DFT results

According to rev-vdW-DF2, a sheet of CrAsBr (P3m1) (2 layers) has a net magnetic moment μ of 0.67 μB per atom.
At the GGA-PBE level, Rb3NaH4 (Pm-3m) shows a maximum zone-centre phonon frequency ω_max of the modelled cell of 646.1 1/cm.
At the GGA-PBEsol level, the (100) surface of Ti2Ni2GeSi (Pmn21) (5.5 Å film) shows an average nearest-neighbor distance ⟨d_NN⟩ of 2.372 Å, a height difference between the highest and lowest nuclei in the film of 4.214 Å and a shortest nearest-neighbor distance of 2.237 Å.
According to GGA-PBE, a S_N center in W3GaN (Pm-3m) (25% S doping) has an electronic density of states near the Fermi level (within about 0.4 eV) of 0.446 states/eV per atom.
According to optB88-vdW, a two-dimensional crystal of SnPtSe4 (C2/m) (1 ML) (remark: doubtful: it includes the strain energy of another functional's geometry) has a formation energy of -0.28 eV per atom.
According to MACE-MPA-0 (machine-learned potential), HfSnGe2O8 (I-4m2) has a G_VRH of 74.63 GPa, a polycrystalline Young's modulus (Hill) of 198.1 GPa, an elastic stiffness constant C11 of 325.5 GPa, an elastic stiffness constant C12 of 77.81 GPa, an elastic stiffness constant C13 of 133.8 GPa and an elastic stiffness constant C33 of 405.1 GPa.
According to GGA-PBEsol, the rutile-type manganese difluoride (001) surface (6.6 Å thick film) (remark: not the ground state) has an average nearest-neighbor distance ⟨d_NN⟩ of 1.989 Å, a height difference between the highest and lowest nuclei in the film of 4.892 Å and a shortest nearest-neighbor distance of 1.925 Å.
At the vdW-DF-C09 level, a Cd_i^0 center in ScCdInO4 (R3m) (28 atoms per supercell, pure elements as reference) (remark: doubtful: it includes the strain energy of another functional's geometry) shows a ΔE_f of 3.32 eV.
According to PBE+D3(BJ), a two-dimensional crystal of Al2TeSe (R3m) (3-layer-thick film) has a hole effective mass (harmonic mean over directions) of 2.814 m₀.
At the GGA-PBEsol level, a v_Sb^0 center in titanium diantimonide (I4/mcm) (24-site supercell) shows an electronic density of states near the Fermi level (within about 0.4 eV) of 0.595 states/eV per atom.
According to PBE+D3(BJ), Br substituting for Se (site 4 of 6) in Hf4SSe6Te (Pm) (1 in 12) has a substitutional energy of -0.17 eV.
According to GGA-PBEsol, the 4H-elemental silver (0001) surface (4.8 Å thick film) (remark: doubtful: the k-mesh, or the interpolation on it, may be too coarse) has an electron work function of 4.65 eV. When Ag (Fm-3m) is measured, the work function is 4.7 eV (clean surface).
According to DFT-LDA, a sheet of Hf4ZrSe10 (C2/m) (2 layers) has an electron affinity χ of 5.39 eV.
According to r2SCAN meta-GGA, In2AlAs2Sb (P3m1) has a mean atomic volume of 28.7 Å³/atom.
At the GGA-PBE level, Y3C2I (P-3m1) shows an electron band mass of 0.32 m₀.
According to DFT-LDA, the HgZnSeTe (11-20) surface (R3m) (8.6 Å thick film) has a calculated minimum direct energy gap of 0.849 eV.
According to PBEsol+SOC, a (0001)-oriented film of zinc metal (≈7 Å thick, Zn → Ag substitution at the outermost Zn sites) has an electronic density of states near the Fermi level (within about 0.2 eV) of 0.306 states/eV per atom.
According to HSE06@PBE, the (010) surface of GeSiO4 (Cmmm) (6.1 Å film) has a VBM depth below vacuum of 9.35 eV.
According to revPBE, the B2 LiPd (110) surface (4.2 Å thick film) has an electronic density of states near the Fermi level (within about 0.2 eV) of 0.427 states/eV per atom.
According to GGA-PBEsol, a (110) film of CsCl (about 14 Å thick, with F for the outermost Cl) has an average nearest-neighbor distance ⟨d_NN⟩ of 3.225 Å, a thickness d from the bottommost to the topmost atom of 10.94 Å and a separation between a replacement atom and the closest atom in the rest of the thin film of 3.002 Å.
According to GGA-PBEsol, NaLiY2Se4 (C2/m) has a v_t (polycrystal) of 2.442 km s⁻¹ and an elastic-constant Debye temperature T_D of 281.1 K.
According to PBE+D3(BJ), a two-dimensional crystal of InGaSe2 (R3m) (3-layer-thick film) (remark: doubtful) has a VBM depth below vacuum of 5.63 eV.
At the GGA-PBE level, Y4Sc2AlInN8 (Pm) shows a hole effective mass (harmonic mean over directions) of 0.667 m₀ and a mixing enthalpy with respect to R3m Y2ScAlN4 and R3m Y2ScInN4 of 11.28 meV per atom.
At the r2SCAN meta-GGA level, a Mn_Ni center in PtNiAl3 (P3m1) (on 1 of 6 sublattice sites) (remark: doubtful) shows a substitutional energy of 1.58 eV.